5-layer stack of WSe2 in AbA CaC BcB AbA BaB stacking, stacking notation starts at the bottom, capitals mark anions by HSE06 on r²SCAN+rVV10 geometries (remark: not checked against measurements) → site-averaged electrostatic potential difference φ_2 − φ_1 (layers indexed bottom to top) 51.9 mV, site-averaged electrostatic potential difference φ_3 − φ_2 (layers indexed bottom to top) 46.0 mV, site-averaged electrostatic potential difference φ_4 − φ_3 (layers indexed bottom to top) 45.0 mV, site-averaged electrostatic potential difference φ_5 − φ_4 (layers indexed bottom to top) -7.1 mV
a 4-layer stack of MoS2 in AbA CaC AbA BcB stacking, sites lettered from the bottom, anions in capitals by r²SCAN+rVV10 (remark: not checked against measurements) → site-averaged electrostatic potential difference φ_2 − φ_1 (layers indexed bottom to top) 61.5 mV, areal density of electrons transferred upward from layer 1 to layer 2 -1.80 ×10¹² cm⁻², site-averaged electrostatic potential difference φ_3 − φ_2 (layers indexed bottom to top) -55.2 mV, areal density of electrons transferred upward from layer 2 to layer 3 1.78 ×10¹² cm⁻², site-averaged electrostatic potential difference φ_4 − φ_3 (layers indexed bottom to top) -62.1 mV, areal density of electrons transferred upward from layer 3 to layer 4 1.77 ×10¹² cm⁻²
a 5-layer stack of WS2 in AbA CaC AbA BaB AcA stacking, sites lettered from the bottom, anions in capitals by r²SCAN+rVV10 (remark: not checked against measurements) → site-averaged electrostatic potential difference φ_2 − φ_1 (layers indexed bottom to top) 60.7 mV, areal density of electrons transferred upward from layer 1 to layer 2 -1.74 ×10¹² cm⁻², site-averaged electrostatic potential difference φ_3 − φ_2 (layers indexed bottom to top) -54.9 mV, areal density of electrons transferred upward from layer 2 to layer 3 1.72 ×10¹² cm⁻², site-averaged electrostatic potential difference φ_4 − φ_3 (layers indexed bottom to top) -0.6 mV, areal density of electrons transferred upward from layer 3 to layer 4 -0.05 ×10¹² cm⁻²
5-layer stack of BN in Ab Bc Ab Ba Ab stacking, stacking notation starts at the bottom, capitals mark anions by HSE06 on r²SCAN+rVV10 geometries (remark: not checked against measurements) → site-averaged electrostatic potential difference φ_2 − φ_1 (layers indexed bottom to top) 129.6 mV, site-averaged electrostatic potential difference φ_3 − φ_2 (layers indexed bottom to top) -111.1 mV, site-averaged electrostatic potential difference φ_4 − φ_3 (layers indexed bottom to top) -1.9 mV, site-averaged electrostatic potential difference φ_5 − φ_4 (layers indexed bottom to top) -22.2 mV
a 3-layer stack of H-MoTe2 in AbA BaB AbA stacking, sites lettered from the bottom, anions in capitals by LDA (remark: not checked against measurements) → site-averaged electrostatic potential difference φ_2 − φ_1 (layers indexed bottom to top) 13.4 mV, site-averaged electrostatic potential difference φ_3 − φ_2 (layers indexed bottom to top) -13.4 mV
a 3-layer stack of InSe in AbbA CaaC AccA stacking, sites lettered from the bottom, anions in capitals by rev-vdW-DF2 with spin-orbit coupling (remark: not checked against measurements) → site-averaged electrostatic potential difference φ_2 − φ_1 (layers indexed bottom to top) 26.2 mV, site-averaged electrostatic potential difference φ_3 − φ_2 (layers indexed bottom to top) -20.2 mV
AbA CaC AbA BcB stacking configuration of 4-layer MoSe2, stacking notation starts at the bottom, capitals mark anions by LDA (remark: not checked against measurements) → site-averaged electrostatic potential difference φ_2 − φ_1 (layers indexed bottom to top) 78.3 mV, site-averaged electrostatic potential difference φ_3 − φ_2 (layers indexed bottom to top) -65.9 mV, site-averaged electrostatic potential difference φ_4 − φ_3 (layers indexed bottom to top) -81.3 mV